Computed values

We ran r²SCAN+rVV10//rev-vdW-DF2 on atomic Cl adsorbed on Ru/Si-terminated CsCl-type RuSi(110) (remark: the same calculation in rev-vdW-DF2 missed its lab check) and found that its E$_{ads}$ (negative if bound) is -3.07 eV and its formation energy (reference species: HCl(g), H$_{2}$(g)) is -0.80 eV.
We ran HSE06-D3//r²SCAN+rVV10 on SiCl$_{4}$/hydroxylated α-Al$_{2}$O$_{3}$(0001), bridging OH density 15.3 nm⁻² (coverage 0.73 per nm², intact) (remark: not checked against measurements) and found that its adsorption energy E$_{ads}$ (negative = exothermic) is -0.58 eV.
We ran optB88-vdW//rev-vdW-DF2 on SiH4 adsorbed on Ru(0001) precovered with 6.9 Cl per nm² (1.02 nm² cell) (remark: the same calculation in rev-vdW-DF2 missed its lab check on clean surfaces; it may split as it lands) and found that its E$_{ads}$ (negative if bound) is -0.90 eV.
When Mo(NMe2)4 adsorbed on bare monoclinic WO3(001) (coverage 0.92 per nm², intact) is calculated with rev-vdW-DF2//r²SCAN+rVV10 (remark: not checked against measurements; the gap nearly closes, so it's sensitive to the cell and method), the adsorption energy E$_{ads}$ (negative = exothermic) is -2.90 eV.
When hexafluorobutadiene adsorbed on bare Si0.5Ge0.5(100), with buckled dimers (p(2×2)) (coverage 0.82 per nm², intact) is calculated with ωB97M-V//r²SCAN+rVV10 (remark: the same calculation in r2SCAN+rVV10 missed its lab check; one random arrangement of the alloy), the adsorption energy E$_{ads}$ (negative = exothermic) is -2.86 eV.
We ran vdW-DF2 on HF on the bare tungsten (110) surface (coverage 0.88 per nm², intact) (remark: the same calculation in r2SCAN+rVV10 missed its lab check; at best metastable, as a reacted form is lower in r2SCAN+rVV10) and found that its adsorption energy E$_{ads}$ (negative = exothermic) is -0.20 eV.
We ran optB88-vdW//rev-vdW-DF2 on SiClF$_{3}$ adsorbed on Si-terminated t-MoSi$_{2}$(112) (remark: the same calculation in rev-vdW-DF2 missed its lab check) and found that its E$_{ads}$ (negative if bound) is -0.36 eV and its formation energy ΔE$_{f}$ with respect to gaseous HF, SiH$_{4}$, HCl and H$_{2}$ is -5.18 eV.
We ran r²SCAN+rVV10 on NH3 adsorbed on α-cristobalite SiO2(101) with 2.4 OSiMe3 and 2.4 OH per nm² (coverage 0.61 per nm², intact) (remark: not checked against measurements; one of several forms of this termination) and found that its adsorption energy E$_{ads}$ (negative = exothermic) is -0.77 eV.
When CO adsorbed on Rh(111) already carrying 3.0 Cl adatoms per square nanometre (1.01 nm² cell) is calculated with optB88-vdW//rev-vdW-DF2 (remark: the same calculation in rev-vdW-DF2 missed its lab check on clean surfaces), the E$_{ads}$ (negative if bound) is -2.00 eV and the ΔΔE_ads vs. clean surface (positive = weaker binding) is 0.01 eV.
We ran ωB97M-V//r²SCAN+rVV10 on HfCl$_{4}$ on clean anatase TiO$_{2}$(001) (coverage 0.78 per nm², intact) (remark: not checked against measurements; the real surface's reconstruction is left out; a bond of the surface opens) and found that its adsorption energy E$_{ads}$ (negative = exothermic) is -4.12 eV.
When N$_{2}$ adsorbed on Ir(211) already carrying 11.0 F adatoms per square nanometre (1.09 nm² cell) is calculated with optB88-vdW//rev-vdW-DF2 (remark: the same calculation in rev-vdW-DF2 missed its lab check on clean surfaces; the layer rearranges into a higher form than its reference, and a lower one may exist), the E$_{ads}$ (negative if bound) is -0.14 eV and the ΔΔE_ads vs. clean surface (positive = weaker binding) is 0.81 eV.
When the AlCl3 + chlorinated monoclinic HfO2(-111) system with 2.3 terminal and 6.9 bridging Cl per nm² (coverage 0.76 per nm², intact) is calculated with RPBE-D3//r²SCAN+rVV10 (remark: not checked against measurements; counts from the monomer, though the vapour can be largely dimers), the adsorption energy E$_{ads}$ (negative = exothermic) is -0.85 eV.
When MoCl$_{5}$/NH-terminated TiN(111), NH filling the next N layer (coverage 1.08 per nm², intact) is calculated with r²SCAN+rVV10 (remark: not checked against measurements; an idealized termination), the adsorption energy E$_{ads}$ (negative = exothermic) is -2.46 eV.
When BuSH adsorbed on Si(100)-(2×1), with one Cl on each dimer atom (coverage 0.85 per nm², intact) is calculated with RPBE-D3//r²SCAN+rVV10 (remark: not checked against measurements), the adsorption energy E$_{ads}$ (negative = exothermic) is -0.34 eV.
When trisilylamine adsorbed on a free monolayer of MoS2, with one top S in 16 missing (coverage 0.72 per nm², intact) is calculated with rev-vdW-DF2//r²SCAN+rVV10 (remark: not checked against measurements), the adsorption energy E$_{ads}$ (negative = exothermic) is -0.51 eV.
We ran RPA@PBEsol//r²SCAN+rVV10 on TiCl$_{4}$ adsorbed on the fluorinated m-ZrO$_{2}$($\bar{1}$11) surface with a surface F density of 18.0 nm⁻² (coverage 0.75 per nm², intact) (remark: not checked against measurements; partly dissociated, with a bond stretched by over 18%; the surface is metastable, as it has a lower form; a bond of the surface opens) and found that its adsorption energy E$_{ads}$ (negative = exothermic) is -0.92 eV.
We ran RPBE-D3//r²SCAN+rVV10 on MeOH adsorbed on hydroxylated rutile SnO2(110), with 4.7 terminal OH and 4.7 bridging OH per nm² (coverage 0.78 per nm², intact) (remark: not checked against measurements; depends on the slab's thickness) and found that its adsorption energy E$_{ads}$ (negative = exothermic) is -0.56 eV.
When TaF$_{5}$ on an initially clean (110) surface of RuAl (coverage 1.00 per nm², intact) is calculated with vdW-DF2 (remark: the same calculation in r2SCAN+rVV10 missed its lab check; counts from the monomer, though the vapour can be largely dimers), the adsorption energy E$_{ads}$ (negative = exothermic) is -0.95 eV.
When Al(CH3CH(CH2)CH3)3 adsorbed on Al/Ni-terminated NiAl(110) precovered with 12.2 Al per nm² (1.64 nm² cell) is calculated with RPBE//rev-vdW-DF2 (remark: the same calculation in rev-vdW-DF2 missed its lab check on clean surfaces), the E$_{ads}$ (negative if bound) is 0.47 eV.
When CO on GaN(0001) with the top Ga atoms 75% NH$_{2}$- and 25% NH$_{3}$-covered (coverage 0.95 per nm², intact) is calculated with RPBE-D3//r²SCAN+rVV10 (remark: not checked against measurements; the slab has an unscreened polarization field), the adsorption energy E$_{ads}$ (negative = exothermic) is -0.14 eV.
When AlI$_{3}$(ads) on Al$_{3}$Sc(111) with Al/Sc termination is calculated with r²SCAN+rVV10//rev-vdW-DF2 (remark: the same calculation in rev-vdW-DF2 missed its lab check), the E$_{ads}$ (negative if bound) is -2.53 eV and the formation energy relative to Al(s), HI(g) and H$_{2}$(g) is -5.37 eV.
We ran rev-vdW-DF2 on MoO2Cl adsorbed on Si-terminated Mo5Si3(110) (remark: this method missed its lab check) and found that its E$_{ads}$ (negative if bound) is -4.11 eV and its formation energy relative to Mo(s), HCl(g), H$_{2}$O(g) and H$_{2}$(g) is -2.33 eV.
We ran ωB97M-V//r²SCAN+rVV10 on H$_{2}$O adsorbate on β-phase Si$_{3}$N$_{4}$(0001) with 6.0 Cl and 6.0 NH per nm² (coverage 0.67 per nm², intact) (remark: not checked against measurements; at best metastable, as a reacted form is lower in r2SCAN+rVV10) and found that its adsorption energy E$_{ads}$ (negative = exothermic) is -0.16 eV.
We ran rev-vdW-DF2//r²SCAN+rVV10 on atomic Cl adsorbed on Ge(100)-(2×1), with one Cl on each dimer atom (coverage 0.78 per nm²) (remark: not checked against measurements; a self-trapped state could be lower; the gap nearly closes, so it's sensitive to the cell and method; a bond of the surface opens) and found that its adsorption energy E$_{ads}$ (negative = exothermic) is -1.80 eV and its E$_{ads}$ (vs. ½ Cl$_{2}$) is -0.39 eV.